Calculated properties

With r²SCAN, we obtain for trigonal Li$_{2}$ZnSi (P-3m1, trigonal) a unit cell dimension a of 4.184 Å and a c lattice constant of 8.233 Å.
With HSE06, we obtain for the (100) face of tetragonal Co$_{2}$B (dicobalt boride) (I4/mcm, tetragonal) (9.8 Å film) a DOS within ~0.2 eV of E$_{F}$ of 0.115 states/eV per atom, a spin polarization ratio near the Fermi energy of 27.28 % and a largest atomic spin magnetic moment of 1.792 μ_B.
Calculations on the neutral lithium interstitial (Li$_{i}$) in orthorhombic SrCoO$_{2}$Br (Cmcm, orthorhombic) (30-atom cell) with r²SCAN yield a DOS within ~0.4 eV of E$_{F}$ of 0.179 states/eV per atom, a spin polarization ratio near the Fermi energy of -92.71 %, a net spin magnetic moment per cell of 11 μ_B and a largest atomic spin magnetic moment of 1.699 μ_B.
With r²SCAN+rVV10, we obtain for the monoclinic Ni$_{6}$AuZn$_{5}$ (001) surface (P2/m, monoclinic) (12.5 Å film) (remark: doubtful: the cells may differ in a second way, such as a distortion that only some of them made, so their differences needn't come from the stated change) a DOS within ~0.2 eV of E$_{F}$ of 0.437 states/eV per atom.
Calculations on the orthorhombic Y$_{2}$GeSb (001) surface (Cmcm, orthorhombic) (8.2 Å film) with r²SCAN yield a surface energy γ of 1.05 J m-2.
Calculations on the rhombohedral Al$_{5}$PAsSb$_{3}$ (11-20) surface (R3m, rhombohedral) (8.4 Å film) with mTASK yield an EA of 3.58 eV.
With vdW-DF-C09, we obtain for the orthorhombic CrRh (100) surface (Cmmm, orthorhombic) (5.7 Å film) a DOS within ~0.2 eV of E$_{F}$ of 1.132 states/eV per atom.
With HSE06, we obtain for the (110) surface of Ca2Ti3O8 (C2/m) (5.2 Å film) an E$_{vac}$ − E$_{VBM}$ of 7.66 eV.
With OFR2, we obtain for tantalum-site titanium (Ti$_{Ta}$) in orthorhombic TaIr$_{2}$ (Pnma, orthorhombic) (1 in 8) (remark: doubtful: it includes the strain energy of another functional's geometry) a substitution energy of -0.48 eV.
Calculations on the orthorhombic Ta$_{3}$V$_{2}$Mo$_{3}$ (010) surface (Immm, orthorhombic) (4.5 Å film) with r²SCAN+SOC yield a DOS within ~0.2 eV of E$_{F}$ of 1.241 states/eV per atom.
Calculations on monoclinic HfZr$_{5}$C$_{4}$ (C2/m, monoclinic) with optB88-vdW yield a calculated band-gap energy of 0.00 eV.
With HSE06, we obtain for the monoclinic MgGa$_{2}$GeO$_{6}$ (010) surface (C2/c, monoclinic) (10.4 Å film) a nearest-neighbor distance averaged over all atoms of 1.809 Å, a slab thickness between the outermost nuclei of 10.37 Å and a min. internuclear distance of 1.681 Å.